Formula & Space group & Theory & Result \\
\hline
orthorhombic Sn₆Hg & Cmcm & r2SCAN+rVV10 & density 6.72 g/cm³; cohesive energy 3.02 eV/atom \\
hexagonal Ba₃Te₂O₉ & P6₃/mmc & r2SCAN & density 6.27 g/cm³; energy above competing phases -13 meV/atom; cohesive energy 4.74 eV/atom \\
orthorhombic AlNd₃S₆ & Cmc2₁ & HSEsol & density 4.48 g/cm³; energy above competing phases 14 meV/atom \\
Zr8ON7 & Fm-3m & r2SCAN & density 7.25 g/cm³; energy above competing phases 44 meV/atom; cohesive energy 7.15 eV/atom; states at Fermi level 0.31 per eV per atom \\
CaPd6AgN & F-43m & r2SCAN & density 9.72 g/cm³; cohesive energy 4.01 eV/atom; states at Fermi level 0.269 per eV per atom \\
orthorhombic Sn₂Y₄Se₅ & Immm & r2SCAN & density 5.50 g/cm³; energy above competing phases 73 meV/atom; cohesive energy 4.95 eV/atom; states at Fermi level 0.23 per eV per atom \\
LiMg4Cd2Ga & I4/mcm & r2SCAN & density 4.08 g/cm³; cohesive energy 1.81 eV/atom; states at Fermi level 0.337 per eV per atom \\
rhombohedral IrV₂C & R3̄m & r2SCAN & density 11.13 g/cm³; energy above competing phases 33 meV/atom; cohesive energy 6.62 eV/atom; states at Fermi level 0.75 per eV per atom \\
trigonal Pt₂BaRa₇Te₂ & P3m1 & r2SCAN+rVV10 & density 6.31 g/cm³; cohesive energy 3.53 eV/atom; states at Fermi level 0.48 per eV per atom \\
hexagonal Pa₇LaO₁₉ & P6̄c2 & r2SCAN & density 8.00 g/cm³; energy above competing phases 30 meV/atom; cohesive energy 7.65 eV/atom \\
orthorhombic Sn₅ZnNi₄Ti₃Sc₂ & Imm2 & r2SCAN & density 6.83 g/cm³; cohesive energy 4.47 eV/atom \\
orthorhombic Al₅Mn₆Si₆ & Pmm2 & r2SCAN+rVV10 & density 5.00 g/cm³; energy above competing phases 138 meV/atom; cohesive energy 4.23 eV/atom; states at Fermi level 0.12 per eV per atom \\